DFT results

We ran LDA on Ni3AgIn4 (space group P4/mmm) (P4/mmm order with 33% unlike pairs) (remark: doubtful: it includes the strain energy of another functional's geometry) and found that its energy relative to the Im-3m ordering is -30.23 meV atom⁻¹. When V4MnMo3 (space group P4/mmm) (P4/mmm order with 33% unlike pairs) is calculated with optB88-vdW (remark: doubtful: it includes the strain energy of another functional's geometry), the energy relative to the Im-3m ordering is -1.899 meV atom⁻¹. We ran EAM (force field) on Pd4Mg3Al (space group P4/mmm) (P4/mmm order with 33% unlike pairs) and found that its energy relative to the Im-3m ordering is -39.20 meV atom⁻¹. When Cu4PtPd3 (space group P4/mmm) (P4/mmm configuration, 50% heteroatomic pairs) is calculated with vdW-DF-cx (remark: doubtful: it includes the strain energy of another functional's geometry), the energy relative to the Im-3m ordering is 3.206 meV atom⁻¹.